Crystal  System  Method  Remark  Peak binding force on the escaping fragment [eV/Å]  Fragment rise at F_max [Å]
initially bare monoclinic HfO2(-111), then modified (added HBr: 0.8 per nm²)  recoil ejection of HfBr from the surface, kick along the outward normal to the group HfBr as a whole with ligands that it shared with its neighbours, which has 6 Hf-O and 2 Br-Hf bonds to the surface and whose Hf lies 2.03 Å below the highest atom, 1.31 nm² cell at 0 K, one trajectory after a recoil of 22.89 eV, the departing fragment being the kicked atoms with any ligands that hung on them, less any that have broken away  r2SCAN molecular dynamics  -  6.47  0.71
clean Si(100)-p(2×2) buckled-dimer surface after addition of 8.5 Cl atoms per nm²  recoil ejection of Cl from the surface, kick along the outward normal to the Cl atom, which has 1 Cl-Si bond to the surface and is outermost, 1.18 nm² cell at 0 K, one trajectory after a recoil of 4.509 eV, the departing fragment being the kicked atoms with any ligands that hung on them, less any that have broken away  r2SCAN molecular dynamics  may be off, as the trajectory didn't conserve energy well  2.81  1.90
initially bare amorphous InGaZnO4, then modified (O replaced by 2 F: 7.7 per nm²)  recoil ejection of ZnF from the surface, kick along the outward normal to the group ZnF as a whole with ligands that it shared with its neighbours, which has 1 Zn-O, 3 Zn-F and 1 F-Ga bonds to the surface and whose Zn lies 1.01 Å below the highest atom, 1.16 nm² cell at 0 K, one trajectory after a recoil of 7.113 eV, the departing fragment being the kicked atoms with any ligands that hung on them, less any that have broken away  r2SCAN molecular dynamics  may be off, as the trajectory didn't conserve energy well; a learned potential made the glass  2.72  0.65
Cl-substituted monolayer MoS2 (2.9 Cl per nm² on S sites)  recoil ejection of MoCl from the surface, outward-normal kick to the whole MoCl group incl. shared ligands, 4 Mo-S, 1 Mo-Cl and 2 Cl-Mo bonds to the surface, Mo 1.90 Å below the highest atom, 1.40 nm² cell, 0 K, one trajectory, 14.76 eV recoil, departing fragment = kicked atoms plus ligands that stayed on them, minus any that broke away  r2SCAN molecular dynamics  -  9.28  0.66
amorphous SiO2 with 1.4 free OH per nm²  recoil ejection of Si(OH) from the surface, kick along the outward normal to the group Si(OH) as a whole, which has 3 Si-O bonds to the surface and whose Si lies 1.05 Å below the highest atom, 1.45 nm² cell at 0 K, one trajectory after a recoil of 20.29 eV, the departing fragment being the kicked atoms with any ligands that hung on them, less any that have broken away  r2SCAN molecular dynamics  a learned potential made the glass  8.76  1.76
reconstructed a-Al2O3 surface with OH, further modified with 1.8 HF per nm²  recoil ejection of AlF2 from the surface, 18.77 eV recoil of AlF2 as a whole along the outward surface normal, 2 Al-O bonds to the surface, Al 1.68 Å below the highest atom, 1.11 nm² cell, 0 K, single trajectory, departing fragment = kicked atoms plus any ligands still attached, minus any atoms that broke away  r2SCAN molecular dynamics  may be off, as the trajectory didn't conserve energy well; a learned potential made the glass  4.86  4.91